Simulation summary

1. AgAsSe3 (No. 14): r2SCAN+rVV10 average volume per atom 27.4 Å³/atom
2. auric selenide (No. 11), ISPIN = 1: r2SCAN+rVV10 average volume per atom 23.8 Å³/atom